DFT results

| formula | case | theory | remark | result |
|---|---|---|---|---|
| the gas-phase reaction TaCl4(OCH2CF3) → TaCl4 + OCH2CF3 | - | ωB97M(2)//PBE0-D3(BJ) | not checked against measurements | BDE_298 393.2 kJ/mol |
| the gas-phase reaction Ru(iPr-fmd)3 → Ru(iPr-fmd)2 + iPr-fmd | iPr-fmd: N,N'-diisopropylformamidinato | r2SCAN-D4//PBE0-D3(BJ) | not checked against measurements | BDE_298 279.7 kJ/mol |
| the gas-phase reaction SnCl3(OH) → SnCl2(OH) + Cl | - | ωB97M(2)//PBE0-D3(BJ) | - | BDE_298 355.7 kJ/mol |
| gas-phase reaction B(NMe2)2(OH) → B(NMe2)(OH) + NMe2 | - | CCSD(T)//PBE0-D3(BJ) | not checked against measurements | BDE_298 457.9 kJ/mol |
| gas-phase reaction Ta(OEt)5 → Ta(OEt)4 + OEt | - | ωB97M-V//PBE0-D3(BJ) | not checked against measurements | BDE_298 428.8 kJ/mol; Gibbs free energy change of the reaction at 298 K and 1 bar 363 kJ/mol; Gibbs free energy change of the reaction at 500 K and 1 bar 317 kJ/mol; Gibbs free energy change of the reaction at 700 K and 1 bar 272 kJ/mol |
| gas-phase reaction BiMe2(NMe2) → BiMe2 + NMe2 | - | r2SCAN-D4//PBE0-D3(BJ) | not checked against measurements | BDE_298 160.6 kJ/mol |
| gas-phase reaction RhH(PF3)4 → Rh(PF3)4 + H | - | r2SCAN-D4//PBE0-D3(BJ) | not checked against measurements | BDE_298 309.1 kJ/mol |
| gas-phase reaction YCp3(thf) → YCp3 + THF | thf: tetrahydrofuran | r2SCAN-D4//PBE0-D3(BJ) | not checked against measurements | BDE_298 62.2 kJ/mol |
| gas-phase reaction HfCp(OtBu)3 → HfCp(OtBu)2 + OtBu | - | ωB97M(2)//PBE0-D3(BJ) | not checked against measurements | BDE_298 481.0 kJ/mol |
| gas-phase reaction SnHBr3 → SnBr3 + H | - | CCSD(T)//PBE0-D3(BJ) | - | BDE_298 284.9 kJ/mol |
| gas-phase reaction GaCl2I → GaCl2 + I | - | r2SCAN-D4//PBE0-D3(BJ) | not checked against measurements | BDE_298 273.2 kJ/mol |
| gas-phase reaction SiMe3(NHSiMe3) → SiMe3 + NHSiMe3 | - | CCSD(T)//PBE0-D3(BJ) | not checked against measurements | BDE_298 484.1 kJ/mol |
| the gas-phase reaction BMe(OMe)2 → B(OMe)2 + Me | - | ωB97M-V//PBE0-D3(BJ) | not checked against measurements | BDE_298 452.7 kJ/mol; Gibbs free energy change of the reaction at 298 K and 1 bar 405 kJ/mol; Gibbs free energy change of the reaction at 500 K and 1 bar 371 kJ/mol; Gibbs free energy change of the reaction at 700 K and 1 bar 338 kJ/mol |
| gas-phase reaction Zr(hmds)(OMe)3 → Zr(OMe)3 + hmds | hmds: bis(trimethylsilyl)amido | r2SCAN-D4//PBE0-D3(BJ) | not checked against measurements | BDE_298 422.0 kJ/mol |
| gas-phase reaction InCl2(OMe) → InCl2 + OMe | - | r2SCAN-D4//PBE0-D3(BJ) | not checked against measurements | BDE_298 255.7 kJ/mol |
| gas-phase reaction CoCp2 → CoCp + Cp | - | ωB97M(2)//PBE0-D3(BJ) | not checked against measurements; far from the other functionals; a ground state's spin is unsure | BDE_298 456.6 kJ/mol |
| the gas-phase reaction YCp3(PH3) → YCp3 + PH3 | - | ωB97M(2)//PBE0-D3(BJ) | not checked against measurements | BDE_298 49.4 kJ/mol |
| gas-phase reaction AlMe2Cl(C2H4) → AlMe2Cl + C2H4 | - | CCSD(T)//PBE0-D3(BJ) | a ligand is only loosely held | BDE_298 34.0 kJ/mol |
| the gas-phase reaction AsCl2(OEt) → AsCl2 + OEt | - | CCSD(T)//PBE0-D3(BJ) | not checked against measurements | BDE_298 315.1 kJ/mol |
| gas-phase reaction Ga(NMe2)2 → Ga(NMe2) + NMe2 | - | ωB97M-V//PBE0-D3(BJ) | not checked against measurements | BDE_298 96.3 kJ/mol; Gibbs free energy change of the reaction at 298 K and 1 bar 46 kJ/mol; Gibbs free energy change of the reaction at 500 K and 1 bar 11 kJ/mol; Gibbs free energy change of the reaction at 700 K and 1 bar -23 kJ/mol |
| gas-phase reaction Zn(acac)2(OH2) → Zn(acac)2 + H2O | acac: acetylacetonato | ωB97M(2)//PBE0-D3(BJ) | not checked against measurements; a ligand is only loosely held | BDE_298 22.1 kJ/mol |
| gas-phase reaction Ir(acnac)3 → Ir(acnac)2 + acnac | acnac: 4-methylamino-3-penten-2-onato | PBE0-D3(BJ) | not checked against measurements | BDE_298 305.6 kJ/mol; molar reaction entropy Δ_rS_m at 298 K and 1 bar 239 J/(mol K) |
| gas-phase reaction NiF2 → NiF + F | - | ωB97M-V//PBE0-D3(BJ) | the program warned about an electronic state | BDE_298 484.5 kJ/mol; Gibbs free energy change of the reaction at 298 K and 1 bar 446 kJ/mol; Gibbs free energy change of the reaction at 500 K and 1 bar 420 kJ/mol; Gibbs free energy change of the reaction at 700 K and 1 bar 393 kJ/mol |
| gas-phase reaction Ga(dmae)3 → Ga(dmae)2 + dmae | dmae: 2-dimethylaminoethoxo | PBE0-D3(BJ) | not checked against measurements | BDE_298 372.8 kJ/mol; molar reaction entropy Δ_rS_m at 298 K and 1 bar 217 J/(mol K) |
| gas-phase reaction RhCp(CO)(PEt3) → RhCp(CO) + PEt3 | - | ωB97M-V//PBE0-D3(BJ) | not checked against measurements; a ground state's spin is unsure | BDE_298 253.4 kJ/mol; Gibbs free energy change of the reaction at 298 K and 1 bar 195 kJ/mol; Gibbs free energy change of the reaction at 500 K and 1 bar 154 kJ/mol; Gibbs free energy change of the reaction at 700 K and 1 bar 113 kJ/mol |
| gas-phase reaction PH3 → PH2 + H | - | ωB97M(2)//PBE0-D3(BJ) | - | BDE_298 346.1 kJ/mol |
| gas-phase reaction Zr(SiH3)(NMe2)3 → Zr(SiH3)(NMe2)2 + NMe2 | - | PBE0-D3(BJ) | not checked against measurements | BDE_298 378.8 kJ/mol; molar reaction entropy Δ_rS_m at 298 K and 1 bar 214 J/(mol K) |
| the gas-phase reaction V(SMe)4 → V(SMe)3 + SMe | - | ωB97M-V//PBE0-D3(BJ) | not checked against measurements; unsure, as CCSD(T) disagrees | BDE_298 222.5 kJ/mol; Gibbs free energy change of the reaction at 298 K and 1 bar 172 kJ/mol; Gibbs free energy change of the reaction at 500 K and 1 bar 134 kJ/mol; Gibbs free energy change of the reaction at 700 K and 1 bar 96 kJ/mol |
| the gas-phase reaction InH2Br → InH2 + Br | - | CCSD(T)//PBE0-D3(BJ) | not checked against measurements | BDE_298 358.6 kJ/mol |
| the gas-phase reaction WMeF5 → WF5 + Me | - | PBE0-D3(BJ) | - | BDE_298 195.9 kJ/mol; molar reaction entropy Δ_rS_m at 298 K and 1 bar 164 J/(mol K) |
| the gas-phase reaction AlBr3(PH3) → AlBr3 + PH3 | - | ωB97M(2)//PBE0-D3(BJ) | this method missed its lab check | BDE_298 73.8 kJ/mol |
| gas-phase reaction SbBr3 → SbBr2 + Br | - | CCSD(T)//PBE0-D3(BJ) | - | BDE_298 263.1 kJ/mol |